Within HSE06@PBE, ZnHgIn4S8 in F-43m is found to have a theoretical band gap of 1.59 eV.

The (100) surface of InScO3 in C2/m (5.8 Å film) was studied in SevenNet-0 (machine-learned potential), where its surface energy equals 0.76 J/m².

Al3As2Sb in P3m1 was studied in PBE, where its theoretical widest gap near the Fermi level equals 0.721 eV and its theoretical gap between filled and empty levels equals 0.721 eV.

CdMnSe2(11-20) in R3m (thickness t = 6.4 Å) was studied in PBE, where its ionization potential equals 4.76 eV.

Within PBE, the (11-20) surface of K2ClBr in R-3m (6.8 Å film) is found to have a theoretical smallest direct gap of 3.845 eV.

KCaCO3F(11-20) in P-6m2 (thickness t = 5.2 Å) was studied in PBE, where its mean distance to the nearest neighbour equals 1.794 Å, its distance between the film's outermost nuclei equals 4.462 Å and its shortest distance between two atoms equals 1.267 Å.

TaVNbWO8(100) in Imm2 (thickness t = 10.0 Å) was studied in r2SCAN, where its work function equals 3.97 eV.

Within PBE, spinel Fe2MnO4 in Fd-3m (remark: not the ground state; doubtful) is found to have a density of states within about 0.4 eV of the Fermi level of 1.020 states/eV per atom and a spin polarisation near the Fermi level of -5.86 %.